DFT results

tetragonal HfSiO$_{4}$ (hafnium silicate) [I4$_{1}$/amd], (P$_{Si}$ + P$_{Si}$) complex, charge +1, spin 1/2, about C1 symmetry, nucleus: Si with 4 O at 1.62 to 1.63 Å, 5.51 Å from the atom with the most spin
functional: r2SCAN on HSE06 geometries
remark: this charge is never the stable one
net spin on the atom (in its Voronoi cell): 0.001 electrons

zinc-blende GaAs [F-43m], As on Ga's site next to Cu on Ga's site, in its lowest form at each charge
functional: DFT-r2SCAN
lowest principal value of the elastic dipole (positive if it expands the crystal) (charge -1, Fermi level at the valence band top): -0.5 eV
middle principal value of the elastic dipole (positive if it expands the crystal) (charge -1, Fermi level at the valence band top): 1.6 eV
highest principal value of the elastic dipole (positive if it expands the crystal) (charge -1, Fermi level at the valence band top): 1.6 eV

La- and F-doped o-HfO$_{2}$ (Pca2₁), La on 12.5% of cation sites and F on 6.25% of anion sites, stress-free, one quasi-random Hf28La4O60F4 cell
functional: r2SCAN+rVV10
mean polar displacement of the anions from their fluorite sites: 0.271 Å

gas-phase dissociative electron attachment e⁻ + YCp2(SiH3) → YCp(SiH3) + Cp⁻
functional: B2GP-PLYP-D3(BJ)//ωB97X-D3(BJ)
remark: not checked against measurements
thermochemical threshold energy at 0 K: 3.07 eV

bare h-La$_{2}$O$_{3}$(0001), Cl atom (bonded to 2 La of the surface) of reacted Si2Cl6 (split into Cl4Si2 (on La and O) and 2 × Cl (on La)), coverage 0.83 per nm²
functional: r2SCAN ΔSCF on r2SCAN+rVV10 geometries
remark: not checked against measurements; other products may be lower
initial-state part of the Cl 2p3/2 shift (relative to Cl bonded to Si in gaseous Si2Cl6): -2.96 eV

a single Sb adatom on Ta(110)
functional: r2SCAN+rVV10
remark: this method missed its lab check on barriers
hopping diffusion barrier in the easiest direction: 0.466 eV

bixbyite yttrium oxide, (Hf$_{Y}$ + Zr$_{Y}$) complex, charge +1, spin 1/2, on the Y site with 6 O at a mean 2.28 Å and the Y site with 6 O at a mean 2.28 Å, about C1 symmetry, nucleus: Y with 6 O at 2.24 to 2.36 Å, 3.83 Å from the atom with the most spin
functional: PBEsol on HSE06 geometries
net spin on the atom (in its Voronoi cell): 0.083 electrons

wurtzite aluminum nitride, (Zr$_{Al}$ + N$_{i}$) complex, in its lowest form at each charge
functional: DFT-HSE06
remark: not checked against measurements
relaxation volume (charge 0): 17.3 Å³
slope of the formation energy with tensile biaxial strain in the (001) plane (charge 0): -519 meV/%
slope of the formation energy with tensile strain under uniaxial stress along [100] (charge 0, minimum over orientations): -189 meV/%
slope of the formation energy with tensile strain under uniaxial stress along [100] (charge 0, maximum over orientations): -182 meV/%

equilibrium between [Sc(H$_{2}$O)$_{7}$]³⁺ + C$_{6}$H$_{5}$O$_{7}$³⁻ and [Sc(C$_{6}$H$_{5}$O$_{7}$)(H$_{2}$O)$_{4}$] + 3 H$_{2}$O in water, ligand, in any protonation state: citrate
functional: PBE0-D3(BJ)/SMD//B3LYP-D4 with 12 explicit outer waters
remark: the same calculation in ωB97M-V/SMD missed its lab check; the method's mean absolute error on like measurements is 3.3 log units
log10 of the binding constant at 25 °C: 20.7

alpha-gallium nitride, (Be$_{Ga}$ + S$_{N}$) complex, charge 0
functional: DFT-r2SCAN
remark: such values missed their lab check
initial-state N 1s binding-energy shift from the perfect crystal (mean over 3 atoms 2.2 Å from the defect's centre): -0.44 eV
initial-state N 1s binding-energy shift from the perfect crystal (one atom 4.3 Å from the defect's centre): 0.16 eV

free-standing (001) slab of polar orthorhombic (Pca21) ZrO$_{2}$ with 6 cation layers, polar axis c, 1×2 cell, with 2 × (OH⁻ added on the positive face and H⁺ added on the negative face), doped with 1 La for Zr and 1 F for O per 53 Å² cell, dopants in the outermost cation layer at the polarization's positive face
functional: r2SCAN+rVV10
remark: not checked against measurements
solution energy (taking up hexagonal La2O3 and HF and giving off monoclinic ZrO2 and H2O): -2.292 eV per La

Ga-doped polar orthorhombic Hf$_{0.75}$Zr$_{0.25}$O$_{2}$ (Pca2₁) with Ga on 12.5% of cation sites and charge-compensating vacancies on 3.12% of O sites, stress-free, one quasi-random Hf21Zr7Ga4O62 cell, lowest unconstrained path found for polarization reversal in 32 formula units
functional: r2SCAN+rVV10
volume per cation site (at the transition state): 33.23 Å³
calculated band gap (at the transition state): 3.50 eV

grain boundary diffusion of Si in bcc W along the Σ5(210)[001] symmetric tilt boundary
functional: DFT-PBEsol
remark: the same calculation in r2SCAN missed its lab check
activation energy including any defect formation (along [1-20]): 4.42 eV

amorphous In2O3, In atom (with a share of the trapped electrons; neighbours O at 2.16, 2.18, 2.19, 2.25 and 2.53 Å; nearest metal In at 2.85 Å; 3.92 Å from the defect) at interstitial H (charge -1; as a hydroxyl; nearest metals In at 2.6 Å, In at 2.7 Å, In at 2.8 Å, In at 3.5 Å and In at 3.6 Å)
functional: HSE06 ΔSCF on r2SCAN geometries
remark: not checked against measurements; a learned potential made the glass; the structure isn't a minimum in HSE06; it may ionize in a larger cell; metals trap two of the electrons, and in HSE06 such forms are almost never as stable as charge +1; includes a lasting rearrangement of the glass; without the cell's charged background, about 0.2 eV higher per unit of positive charge
core-level In 3d binding-energy shift (relative to its element's mean in the defect-free film): -0.14 eV

a-ZrF$_{4}$, reaction Zr* + 4 F* + 2 Si(CH3)3(OCH3)(g) → Zr vacancy + ZrF2(OCH3)2(g) + 2 SiF(CH3)3(g) at a top Zr atom (originally bonded to 6 F), 1.39 nm² cell
functional: r2SCAN+rVV10
remark: this method missed its lab check on which materials etch; one site of one small amorphous model
overall reaction energy per atom removed: 2.72 eV

a-InGaZnO (In:Ga:Zn = 2:1:2), O atom (of a hydroxyl; neighbours Zn at 2.03 Å (which has 4 O), In at 2.15 Å (6 O), In at 2.29 Å (6 O); H at 1.011 Å; 1.01 Å from the defect) at interstitial H (charge +1; as a hydroxyl; nearest metals In at 2.6 Å, Zn at 2.7 Å, In at 2.7 Å, Ga at 2.7 Å and In at 3.0 Å), 1 eV broadening, energy scale calibrated to ZnO's measured peak
functional: r2SCAN with a full core hole
remark: such values missed their lab check; a learned potential made the glass
onset of the O K-edge absorption (where the cross-section reaches 0.25 Mb): 533.59 eV
centroid of the O K-edge absorption (over 528 to 548 eV): 539.36 eV
peak energy of the O K-edge absorption (1st of 2 peaks): 535.7 eV
peak energy of the O K-edge absorption (2nd of 2 peaks): 539.6 eV

6-layer WSe$_{2}$ with AbA BcB CaC AbA CaC BcB stacking, sites lettered from the bottom, anions in capitals
functional: rev-vdW-DF2 with spin-orbit coupling
remark: not checked against measurements
share of the conduction band minimum on layer 5 from the bottom: 7 %
share of the conduction band minimum on layer 6 from the bottom: 3 %

amorphous gallium zinc oxide with an atomic Ga:Zn ratio of 5:1, O atom (bonded to 2 Ga and 1 Zn; 3.87 Å from the defect) at an O vacancy holding one H (charge -1; as H on metal; the missing O was bonded to 3 Ga; nearest metals Ga at 1.6 Å, Ga at 1.7 Å, Ga at 2.1 Å, Ga at 3.2 Å and Ga at 3.6 Å)
functional: HSE06 on r2SCAN geometries
remark: such values missed their lab check; a learned potential made the glass; metals trap two of the electrons
quadrupole coupling C_Q of ¹⁷O: 4.60 MHz

tetragonal ordered Mg$_{0.5}$Zn$_{0.5}$Se [P$\bar{4}$m2], Si$_{i}$ defect, an ordered alloy
functional: DFT-HSE06
remark: a lower state may be missing; a charge may not be stable; a further charge may be stable; this method missed its lab check
lowest stable charge: -2 e

cubic ZrN (zirconium nitride) [Fm$\bar{3}$m], one P atom captured by the N monovacancy
functional: RPBE on rescaled r2SCAN geometries
remark: not checked against measurements
log10 of the vacancies per host atom needed to trap half of the P (100 °C): -72.2
log10 of the vacancies per host atom needed to trap half of the P (400 °C): -39.8
log10 of the vacancies per host atom needed to trap half of the P (800 °C): -24.7

Pt(111): cyclo[CH$_{2}$CH$_{2}$CH$_{2}$CHCH]* → cyclo[CH$_{2}$CH$_{2}$CHCHCH]* + H*
functional: optB88-vdW//rev-vdW-DF2
remark: not checked against measurements
reaction energy (each species adsorbed separately): -0.06 eV

θ-Al2O3 [C2/m], vacancy of Al next to interstitial H, charge -2, Cs symmetry, local vibrational mode: the only one, mainly a stretch of O-H
functional: DFT-r2SCAN
harmonic wavenumber: 3681 cm-1
harmonic wavenumber (100-site cell, one k-point): 3760 cm-1
harmonic wavenumber (D in place of the defect's H): 2679 cm-1
harmonic wavenumber (¹⁸O in place of ¹⁶O at an O 0.97 Å from the defect's H): 3669 cm-1

clean (111) surface of rhodium, surface Rh atom (bonded to 9 Rh, and to W of the adsorbate; 0.1 Å above the adsorbate-free surface's top heavy atom) beside reacted WOCl4 (split into Cl2OW (on Rh) and 2 × Cl (on Rh)), coverage 1.01 per nm²
functional: r2SCAN ΔSCF on r2SCAN+rVV10 geometries
remark: its lab check passed, but had no case like this; other products may be lower
core-level Rh 3d5/2 binding energy (from the Fermi level, calibrated to one measured line): 307.48 eV
core-level Rh 3d5/2 binding-energy shift (relative to the substrate's own line): 0.26 eV
initial-state part of the Rh 3d5/2 shift (relative to the substrate's own line): -0.07 eV
final-state (screening) part of the Rh 3d5/2 shift (relative to the substrate's own line): 0.33 eV

cubic TiC (titanium carbide) [Fm$\bar{3}$m], tin diffusing interstitially
functional: DFT-r2SCAN
Bader charge of Sn (in the lowest state): -0.01 e
magnetic moment of Sn (in the lowest state): 0 μB
relaxation volume (in the lowest state): 26.2 Å³
shortest Sn-C distance (in the lowest state): 2.15 Å
shortest Sn-Ti distance (in the lowest state): 2.42 Å